Calculated properties

| crystal | case | theory | largest host-lattice atomic displacement u_max [angstrom] | host-lattice distortion energy E_dist [eV] |
|---|---|---|---|---|
| Cl* on Sc-terminated ScSi(010) | axes c < a < b, 1.7 Cl atoms/nm², most stable site | rev-vdW-DF2 | 0.22 | 0.32 |